Relaxed structures from a DFT study of Al(C2H5)Cp adsorbed on Al-terminated D023-ZrAl3(110)

They can include metastable forms and reference structures, such as a clean host or a free molecule. Learned potentials proposed many of the starting structures, and made any amorphous part.

A slab (Al67C7H10Zr18), relaxed in rev-vdW-DF2 with the first 48 atoms held:
102
Lattice="12.1265 0 0 -0.2084 12.1247 0 0 0 25" pbc="T T F"
Al 6.063 0 6
Al 0.993 1.01 6
Al 8.05 2.021 6
Al 2.979 3.031 6
Al 10.036 4.042 6
Al 4.966 5.052 6
Al -0.104 6.062 6
Al 6.952 7.073 6
Al 1.882 8.083 6
Al 8.938 9.094 6
Al 3.869 10.104 6
Al 10.925 11.114 6
Al 3.529 0.505 7.417
Zr 10.662 1.439 7.417
Zr 5.437 2.602 7.417
Al 0.444 3.537 7.417
Al 7.502 4.546 7.417
Zr 2.508 5.481 7.417
Zr 9.41 6.644 7.417
Al 4.416 7.579 7.417
Al 11.474 8.588 7.417
Zr 6.481 9.523 7.417
Zr 1.256 10.685 7.417
Al 8.389 11.62 7.417
Al 6.063 0 8.834
Al 0.993 1.01 8.834
Al 8.05 2.021 8.834
Al 2.979 3.031 8.834
Al 10.036 4.042 8.834
Al 4.966 5.052 8.834
Al -0.104 6.062 8.834
Al 6.952 7.073 8.834
Al 1.882 8.083 8.834
Al 8.938 9.094 8.834
Al 3.869 10.104 8.834
Al 10.925 11.114 8.834
Zr 3.451 0.581 10.25
Al 10.584 1.516 10.25
Al 5.515 2.525 10.25
Zr 0.522 3.46 10.25
Zr 7.423 4.623 10.25
Al 2.43 5.558 10.25
Al 9.488 6.567 10.25
Zr 4.495 7.502 10.25
Zr 11.396 8.665 10.25
Al 6.403 9.599 10.25
Al 1.334 10.608 10.25
Zr 8.467 11.543 10.25
Al 8.046 2.018 11.588
Al 10.038 4.038 11.588
Al -0.103 6.058 11.589
Al 1.885 8.081 11.586
Al 3.873 10.108 11.573
Al 5.839 12.122 11.58
Al 1.002 1.029 11.719
Al 2.965 3.021 11.725
Al 4.978 5.057 11.715
Al 6.931 7.05 11.749
Al 8.941 9.095 11.707
Al 10.913 11.108 11.703
Zr 1.253 10.683 13.038
Zr 10.657 1.447 13.052
Zr 5.445 2.59 13.054
Zr 2.495 5.49 13.056
Zr 9.414 6.635 13.051
Zr 6.447 9.534 13.059
Al 7.464 4.55 13.318
Al 4.454 7.494 13.298
Al 3.466 0.586 13.395
Al 0.499 3.487 13.392
Al 11.373 8.684 13.374
Al 8.517 11.491 13.471
Al 6.096 0.02 14.22
Al 8.061 1.995 14.241
Al 10.038 4.036 14.241
Al 12.008 6.072 14.241
Al 1.844 8.091 14.242
Al 3.77 10.156 14.194
Al 1.009 1.048 14.523
Al 2.962 3.029 14.546
Al 4.989 5.065 14.542
Al 7.035 6.905 14.586
Al 8.888 8.989 14.681
Al 10.992 11.148 14.658
Al 5.696 8.928 15.652
H 11.215 8.62 16.697
C 10.503 9.437 16.805
C 9.093 9.306 16.935
C 10.825 10.823 16.868
H 11.832 11.2 17.059
C 9.598 11.536 17.142
H 9.721 0.492 17.245
H 8.592 8.364 17.168
C 8.56 10.626 17.182
H 7.508 10.864 17.334
H 3.526 10.465 17.432
C 5.137 8.981 17.558
H 4.463 8.12 17.719
H 5.1 11.166 17.83
C 4.456 10.287 17.996
H 6.029 8.78 18.178
H 4.196 10.274 19.066

A slab (Al67C7H10Zr18), relaxed in rev-vdW-DF2 with the first 48 atoms held:
102
Lattice="12.1265 0 0 -0.2084 12.1247 0 0 0 25" pbc="T T F"
Al 6.063 0 6
Al 0.993 1.01 6
Al 8.05 2.021 6
Al 2.979 3.031 6
Al 10.036 4.042 6
Al 4.966 5.052 6
Al -0.104 6.062 6
Al 6.952 7.073 6
Al 1.882 8.083 6
Al 8.938 9.094 6
Al 3.869 10.104 6
Al 10.925 11.114 6
Al 3.529 0.505 7.417
Zr 10.662 1.439 7.417
Zr 5.437 2.602 7.417
Al 0.444 3.537 7.417
Al 7.502 4.546 7.417
Zr 2.508 5.481 7.417
Zr 9.41 6.644 7.417
Al 4.416 7.579 7.417
Al 11.474 8.588 7.417
Zr 6.481 9.523 7.417
Zr 1.256 10.685 7.417
Al 8.389 11.62 7.417
Al 6.063 0 8.834
Al 0.993 1.01 8.834
Al 8.05 2.021 8.834
Al 2.979 3.031 8.834
Al 10.036 4.042 8.834
Al 4.966 5.052 8.834
Al -0.104 6.062 8.834
Al 6.952 7.073 8.834
Al 1.882 8.083 8.834
Al 8.938 9.094 8.834
Al 3.869 10.104 8.834
Al 10.925 11.114 8.834
Zr 3.451 0.581 10.25
Al 10.584 1.516 10.25
Al 5.515 2.525 10.25
Zr 0.522 3.46 10.25
Zr 7.423 4.623 10.25
Al 2.43 5.558 10.25
Al 9.488 6.567 10.25
Zr 4.495 7.502 10.25
Zr 11.396 8.665 10.25
Al 6.403 9.599 10.25
Al 1.334 10.608 10.25
Zr 8.467 11.543 10.25
Al 3.877 10.113 11.548
Al 8.043 2.015 11.591
Al 10.037 4.043 11.585
Al -0.104 6.061 11.589
Al 1.895 8.077 11.575
Al 5.849 12.114 11.604
Al 1.012 1.034 11.721
Al 2.967 3.017 11.728
Al 4.978 5.059 11.725
Al 6.927 7.056 11.732
Al 8.943 9.106 11.705
Al 10.923 11.118 11.685
Zr 10.653 1.462 13.043
Zr 9.404 6.641 13.04
Zr 1.276 10.674 13.034
Zr 5.445 2.584 13.063
Zr 2.493 5.483 13.053
Zr 6.473 9.508 13.128
Al 4.446 7.501 13.332
Al 3.473 0.567 13.415
Al 0.505 3.478 13.407
Al 7.443 4.581 13.393
Al 11.389 8.661 13.394
Al 8.483 11.533 13.405
Al 8.057 2.014 14.248
Al 10.034 4.055 14.24
Al 12.001 6.066 14.239
Al 1.846 8.071 14.218
Al 3.809 10.103 14.167
Al 6.092 0.01 14.262
Al 1.007 1.026 14.545
Al 10.967 11.151 14.452
Al 2.964 3.019 14.557
Al 4.97 5.063 14.556
Al 6.966 6.999 14.581
Al 8.97 9.054 14.624
Al 5.858 9.2 15.916
H 3.452 8.444 16.65
H 10.382 9.017 16.723
H 3.147 10.956 16.738
C 9.304 8.97 16.892
H 8.734 11.137 17.006
C 4.232 9.074 17.116
H 8.977 6.775 17.236
C 8.47 10.091 17.16
C 8.595 7.792 17.301
C 3.622 10.409 17.572
C 7.236 9.618 17.66
C 7.343 8.175 17.769
H 4.568 8.508 18.003
H 4.379 11.09 17.999
H 6.587 7.508 18.179
H 6.499 10.241 18.169
H 2.845 10.268 18.341

A slab (Al67C7H10Zr18), relaxed in rev-vdW-DF2 with the first 48 atoms held:
102
Lattice="12.1265 0 0 -0.2084 12.1247 0 0 0 25" pbc="T T F"
Al 6.063 0 6
Al 0.993 1.01 6
Al 8.05 2.021 6
Al 2.979 3.031 6
Al 10.036 4.042 6
Al 4.966 5.052 6
Al -0.104 6.062 6
Al 6.952 7.073 6
Al 1.882 8.083 6
Al 8.938 9.094 6
Al 3.869 10.104 6
Al 10.925 11.114 6
Al 3.529 0.505 7.417
Zr 10.662 1.439 7.417
Zr 5.437 2.602 7.417
Al 0.444 3.537 7.417
Al 7.502 4.546 7.417
Zr 2.508 5.481 7.417
Zr 9.41 6.644 7.417
Al 4.416 7.579 7.417
Al 11.474 8.588 7.417
Zr 6.481 9.523 7.417
Zr 1.256 10.685 7.417
Al 8.389 11.62 7.417
Al 6.063 0 8.834
Al 0.993 1.01 8.834
Al 8.05 2.021 8.834
Al 2.979 3.031 8.834
Al 10.036 4.042 8.834
Al 4.966 5.052 8.834
Al -0.104 6.062 8.834
Al 6.952 7.073 8.834
Al 1.882 8.083 8.834
Al 8.938 9.094 8.834
Al 3.869 10.104 8.834
Al 10.925 11.114 8.834
Zr 3.451 0.581 10.25
Al 10.584 1.516 10.25
Al 5.515 2.525 10.25
Zr 0.522 3.46 10.25
Zr 7.423 4.623 10.25
Al 2.43 5.558 10.25
Al 9.488 6.567 10.25
Zr 4.495 7.502 10.25
Zr 11.396 8.665 10.25
Al 6.403 9.599 10.25
Al 1.334 10.608 10.25
Zr 8.467 11.543 10.25
Al 8.043 2.033 11.571
Al 10.047 4.049 11.553
Al 12.012 6.06 11.605
Al 1.879 8.077 11.591
Al 3.871 10.104 11.585
Al 5.852 12.123 11.59
Al 1.016 1.031 11.72
Al 2.965 3.019 11.728
Al 4.971 5.065 11.724
Al 6.935 7.046 11.734
Al 8.95 9.098 11.705
Al 10.93 11.115 11.679
Zr 10.649 1.459 13.034
Zr 5.438 2.586 13.048
Zr 6.48 9.512 13.05
Zr 1.279 10.677 13.041
Zr 2.49 5.489 13.064
Zr 9.404 6.637 13.119
Al 7.426 4.576 13.347
Al 3.47 0.563 13.405
Al 0.502 3.484 13.43
Al 4.455 7.519 13.395
Al 11.389 8.681 13.383
Al 8.466 11.531 13.4
Al 8.034 1.977 14.208
Al 10.023 3.975 14.191
Al 1.875 8.091 14.247
Al 3.882 10.101 14.242
Al 5.858 12.105 14.239
Al -0.095 6.092 14.262
Al 10.962 11.159 14.44
Al 1.01 1.023 14.544
Al 2.972 3.014 14.555
Al 4.976 5.057 14.553
Al 6.899 7.075 14.581
Al 8.898 9.11 14.625
Al 9.278 6.1 15.911
H 7.39 3.464 16.502
H 9.931 3.608 16.648
H 8.766 10.509 16.734
H 11.134 9.198 16.846
C 8.901 9.44 16.913
C 9.288 4.417 17.055
C 10.155 8.785 17.083
C 7.92 3.816 17.404
C 7.883 8.565 17.406
H 6.818 8.788 17.431
C 9.917 7.5 17.611
C 8.49 7.383 17.835
H 7.251 4.55 17.881
H 9.816 4.714 17.982
H 10.687 6.839 18.008
H 8.005 2.956 18.089
H 7.987 6.552 18.326

A slab (Al67C7H10Zr18), relaxed in rev-vdW-DF2 with the first 48 atoms held:
102
Lattice="12.1265 0 0 -0.2084 12.1247 0 0 0 25" pbc="T T F"
Al 6.063 0 6
Al 0.993 1.01 6
Al 8.05 2.021 6
Al 2.979 3.031 6
Al 10.036 4.042 6
Al 4.966 5.052 6
Al -0.104 6.062 6
Al 6.952 7.073 6
Al 1.882 8.083 6
Al 8.938 9.094 6
Al 3.869 10.104 6
Al 10.925 11.114 6
Al 3.529 0.505 7.417
Zr 10.662 1.439 7.417
Zr 5.437 2.602 7.417
Al 0.444 3.537 7.417
Al 7.502 4.546 7.417
Zr 2.508 5.481 7.417
Zr 9.41 6.644 7.417
Al 4.416 7.579 7.417
Al 11.474 8.588 7.417
Zr 6.481 9.523 7.417
Zr 1.256 10.685 7.417
Al 8.389 11.62 7.417
Al 6.063 0 8.834
Al 0.993 1.01 8.834
Al 8.05 2.021 8.834
Al 2.979 3.031 8.834
Al 10.036 4.042 8.834
Al 4.966 5.052 8.834
Al -0.104 6.062 8.834
Al 6.952 7.073 8.834
Al 1.882 8.083 8.834
Al 8.938 9.094 8.834
Al 3.869 10.104 8.834
Al 10.925 11.114 8.834
Zr 3.451 0.581 10.25
Al 10.584 1.516 10.25
Al 5.515 2.525 10.25
Zr 0.522 3.46 10.25
Zr 7.423 4.623 10.25
Al 2.43 5.558 10.25
Al 9.488 6.567 10.25
Zr 4.495 7.502 10.25
Zr 11.396 8.665 10.25
Al 6.403 9.599 10.25
Al 1.334 10.608 10.25
Zr 8.467 11.543 10.25
Al 8.043 2.017 11.591
Al 10.036 4.044 11.585
Al -0.105 6.06 11.59
Al 1.894 8.077 11.571
Al 3.876 10.115 11.553
Al 5.852 12.114 11.605
Al 1.014 1.033 11.72
Al 2.968 3.016 11.728
Al 4.979 5.057 11.723
Al 6.926 7.055 11.734
Al 8.943 9.105 11.705
Al 10.925 11.119 11.68
Zr 10.654 1.462 13.042
Zr 2.492 5.481 13.048
Zr 9.4 6.642 13.048
Zr 1.275 10.672 13.034
Zr 5.446 2.583 13.064
Zr 6.474 9.515 13.121
Al 4.448 7.502 13.346
Al 3.475 0.561 13.43
Al 0.503 3.478 13.405
Al 7.442 4.583 13.394
Al 11.385 8.662 13.399
Al 8.484 11.536 13.386
Al 8.058 2.013 14.247
Al 10.032 4.054 14.242
Al 12.002 6.065 14.239
Al 1.838 8.067 14.208
Al 3.802 10.089 14.19
Al 6.092 0.008 14.263
Al 10.968 11.151 14.442
Al 1.005 1.027 14.544
Al 2.962 3.022 14.555
Al 4.971 5.06 14.552
Al 6.956 7.016 14.581
Al 8.958 9.051 14.625
Al 5.934 9.361 15.914
H 3.335 7.419 16.501
H 10.362 8.924 16.73
H 3.438 9.96 16.664
C 9.291 9.033 16.912
H 8.998 11.261 16.861
C 4.258 9.329 17.066
C 8.607 10.27 17.09
H 8.686 6.932 17.414
C 3.682 7.947 17.405
C 8.439 7.991 17.397
C 7.328 9.999 17.617
C 7.244 8.568 17.832
H 4.43 7.287 17.875
H 4.547 9.854 17.997
H 6.652 10.751 18.023
H 2.824 8.013 18.096
H 6.424 8.042 18.317
